First-principles data

reaction [Y(OH)3(H2O)4](aq) ⇌ [Y(OH)4(H2O)2]⁻(aq) + H2O + H⁺(aq) by ωB97M-V/SMD//B3LYP-D4 with no outer waters and a literature proton hydration energy (remark: this method missed its lab check; the method's mean absolute error on like measurements is 4.1 log units) => acidity constant pK_a at 25 °C 11.5, ΔG°_rxn(25 °C) 65.5 kJ mol⁻¹